According to DD-r2SCAN, interstitial nitrogen in HfZrO4 (HZO) (space group Pc, no. 7) (μ_tot(q = +5) = 0 μB, μ_tot(q = +4) = 1 μB, q = +5 in a metastable atomic configuration) (remark: one charge is never the lowest (negative U); an unsure charge correction; a lower structure may be missing) has a mass-weighted displacement ΔQ between the charge states (+5/+4) of 3.31 amu^½ Å and a largest displacement of an atom between the charge states (+5/+4) of 0.35 Å. At the HSE06 hybrid DFT level, a complex of silicon-site germanium and silicon-site magnesium in 4H-silicon carbide (Si(h) and Si(k) sites, total magnetization 2 μ_B (q = 0) and 1 μ_B (q = -1)) (remark: the pair isn't bound at some charges) shows a mass-weighted displacement ΔQ between the charge states (0/-1) of 0.71 amu^½ Å and a largest displacement of an atom between the charge states (0/-1) of 0.06 Å.